DFT results

Within HSE06 hybrid DFT, Ge on Ta's site in amorphous Ta2O5 (mean over sites) (remark: this method failed its lab check; a learned potential made the glass) is found to have a transition level above valence band (-1/-3) of 3.99 eV and a transition level below conduction band (-1/-3) of 0.89 eV. Within r²SCAN+rVV10, amorphous 83ZrO2·17Ta2O5 (remark: a learned potential made the glass) is found to have a harmonic heat capacity (500 K) of 0.460 J/(g K) and a harmonic heat capacity (600 K) of 0.476 J/(g K). Within r²SCAN+rVV10, a-Si0.75Al0.25O1.364N0.341 (remark: a learned potential made the glass) is found to have an electronic dielectric constant of 2.53 and a static dielectric constant of 5.12. Within r²SCAN+rVV10, amorphous Sn38In32Si30 oxide (remark: a learned potential made the glass) is found to have an electronic dielectric constant of 3.61 and a static dielectric constant of 11.5.